First-principles data

PET-OMAD-S (machine-learned potential) predicts that GaB3N3P (space group #156) has a softest optical mode frequency at q = 0 (negative if unstable) of 145.6 cm⁻¹.
HSE06 hybrid DFT predicts that a (110)-oriented ScV2 surface (space group #139) (6.7 Å slab) has a near-Fermi-level density of states (DOS, window half-width ≈ 0.2 eV) of 0.676 states/eV per atom.
HSE06 hybrid DFT predicts that a (001)-oriented Ti3B3N surface (space group #63) (4.5 Å slab) has a theoretical band gap E_g of 0.00 eV.
HSE12s predicts that a (100)-oriented TaWN surface (space group #129) (4.6 Å slab) has a near-Fermi-level density of states (DOS, window half-width ≈ 0.2 eV) of 0.502 states/eV per atom.
vdW-DF-cx gives a sheet of LiZnCl3 (space group C2/m) (2 layers) an ionisation energy of 7.83 eV.
r2SCAN meta-GGA predicts that the (100) surface of SrNiGeN (space group P4/nmm) (7.5 Å film) has a near-Fermi-level density of states (DOS, window half-width ≈ 0.2 eV) of 0.195 states/eV per atom.
r2SCAN+SOC predicts that a (100)-oriented Ag7Cu2 surface (space group #2) (9.3 Å slab) has a theoretical band gap E_g of 0.00 eV.
AM05 gives Zn2Ge2SbP3 (space group #5) (remark: doubtful: it includes the strain energy of another functional's geometry) an E_f of -0.11 eV atom⁻¹.
r2SCAN+SOC gives the neutral V_C defect (next to 3 Hf and 3 Ta) in Hf3Ta4NbC8 (space group #10) (32-atom cell, chemical potentials of the pure elements) (remark: doubtful: it includes the strain energy of another functional's geometry) a formation energy of 1.42 eV.
r2SCAN meta-GGA gives a (10-11)-oriented UBi2O6 surface (space group #164) (9.5 Å slab) a CBM depth below vacuum of 4.48 eV.
AM05 predicts that a (11-20)-oriented SrNiCu2 surface (space group #160) (8.2 Å slab) has an electron work function of 2.85 eV.
DFT (PBEsol) gives the neutral V_Zr defect in Zr2MoB6 (space group #191) (27-atom cell, chemical potentials of the pure elements) a formation energy of 3.90 eV.
DFT-LDA predicts that Ba3Au (space group #166) has an E_f of -0.22 eV atom⁻¹.
r2SCAN+SOC predicts that the Na_Nb defect (12-fold site) in Nb5Te4 (space group #87) (site fraction 1/15) has a near-Fermi-level density of states (DOS, window half-width ≈ 0.4 eV) of 0.621 states/eV per atom.
BEEF-vdW gives the neutral V_Ir defect (site 2 of 3) in Sr2Ir4ZnSn3 (space group #115) (30-atom cell, chemical potentials of the pure elements) (remark: doubtful: it includes the strain energy of another functional's geometry) a formation energy of 0.45 eV.
HSE12 predicts that CuPdBiSe3 (space group #19) has a theoretical band gap E_g of 1.44 eV.